Calculated properties

MoN2 (R3m); r2SCAN meta-GGA; mass per unit volume 5.57 g cm⁻³; cohesive energy 4.72 eV/atom
TiOCl (Pmmn); r2SCAN+D4; mass per unit volume 3.21 g cm⁻³ [expt.: density 3.14 g/cm³ (orthorhombic)]
BaMgH4 (Cmcm); r2SCAN meta-GGA; mass per unit volume 3.40 g cm⁻³; decomposition energy ΔEd (compound minus competing phases) 5 meV/atom; cohesive energy 2.69 eV/atom
NbO2Cl (P4/nmm); r2SCAN+D4; mass per unit volume 3.39 g cm⁻³